First-principles data

Within GFN1-xTB (tight binding), Si₃Ge₅ [P-43m] is found to have a B_0 of 74 GPa.
half-Heusler MgCuSn was studied in PBE, where its formation energy equals -0.18 eV per atom.
Experiment gives MoO3 (Pnma) an electron affinity of 6.4 eV. Within r2SCAN+rVV10, a 2D sheet of alpha-molybdenum trioxide [Pnma] (2 layers) is found to have an electron affinity of 6.87 eV.
scheelite hafnium germanate (001) (7.9 Å film) was studied in PBE, where its average nearest-neighbour interatomic distance equals 1.849 Å, its film thickness t from the outermost nuclear positions equals 7.093 Å and its closest atom–atom distance equals 1.797 Å.